{"formula": "Si2H6* + Cl* → SiH3SiH2* + HCl* on Si-terminated NbSi2(10-12) with a Cl precoverage of 9.1 per nm²", "case": "periodic surface cell of 1.53 square nanometres", "xc": "rev-vdW-DF2", "remark": "this method missed its lab check on clean surfaces' barriers; the surface itself rearranges; the layer rearranges into a lower form than its reference; the layer rearranges into a higher form than its reference, and a lower one may exist; an adsorbed state may be short-lived; the layer has a lower arrangement that the search missed; the barrier may be too high, as the path starts above the reactants' lowest state; the search may have missed a lower arrangement of the layer; may include a further rebuilding of the surface", "reverse activation energy relative to the separately adsorbed products [eV]": 1.23}
{"formula": "Si3H8(ads) → SiH3SiH2SiH2(ads) + H(ads) on Me-amd-precovered (3.2 nm⁻²) Co/Si-terminated CoSi(100)", "case": "1.56 nm² cell, Me-amd: N,N'-dimethylacetamidinate", "xc": "optB88-vdW//rev-vdW-DF2", "remark": "the same calculation in rev-vdW-DF2 missed its lab check on clean surfaces' barriers; the layer rearranges into a lower form than its reference; the layer has a lower arrangement that the search missed", "reverse activation energy relative to the separately adsorbed products [eV]": 0.90}
{"formula": "WBr* decomposition into W* and Br* on the Si-terminated (112) surface of the tetragonal polymorph of WSi2 precovered with 14.5 Si atoms per nm²", "case": "periodic surface cell of 1.24 square nanometres", "xc": "optB88-vdW//rev-vdW-DF2", "remark": "the same calculation in rev-vdW-DF2 missed its lab check on clean surfaces' barriers; an adsorbed state may be short-lived; the barrier may be too high, as the path starts above the reactants' lowest state; the search may have missed a lower arrangement of the layer", "reverse activation energy relative to the separately adsorbed products [eV]": 0.74}
{"formula": "AlH(CH3)2* → AlH(CH3)* + CH3* on the (110) face of IrAl, Al/Ir-terminated, with 2.9 CH2CHCH2 nm⁻² preadsorbed", "case": "periodic surface cell of 1.02 square nanometres", "xc": "rev-vdW-DF2", "remark": "this method missed its lab check on clean surfaces' barriers; a bond is so stretched that an adsorbate may be little more than its pieces; the barrier may be far too high, as the path may not begin at the reactant's lowest pose", "reverse activation energy relative to the separately adsorbed products [eV]": 1.33}
{"formula": "AlH(CH3)2* ⟶ AlH(CH3)* + CH3* on Al/Sc-terminated Al3Sc(111) with an Cl areal density of 8.6 atoms per nm²", "case": "periodic surface cell of 1.16 square nanometres", "xc": "RPBE//rev-vdW-DF2", "remark": "an adsorbed state may be short-lived", "reverse activation energy relative to the separately adsorbed products [eV]": 1.44}
{"formula": "the reaction RuCl* → Ru* + Cl* on Ru/Si-terminated CsCl-type RuSi(110) precovered with 14.4 Si per nm²", "case": "0.97 nm² cell", "xc": "r2SCAN+rVV10//rev-vdW-DF2", "remark": "the same calculation in rev-vdW-DF2 missed its lab check on clean surfaces' barriers; the surface itself rearranges", "reverse activation energy relative to the separately adsorbed products [eV]": 0.30, "TS energy shift, covered minus clean surface, gas-referenced [eV]": -2.37}
{"formula": "the reaction Si2H6* → SiH3SiH2* + H* on Ni/Si-terminated NiSi(111) precovered with 1.7 CH2CHCH2 per nm²", "case": "1.16 nm² cell", "xc": "r2SCAN+rVV10//rev-vdW-DF2", "remark": "the same calculation in rev-vdW-DF2 missed its lab check on clean surfaces' barriers; the top lies below the separated reactants or products", "reverse activation energy relative to the separately adsorbed products [eV]": 1.44, "saddle-point energy with respect to the gaseous reactant [eV]": -0.53}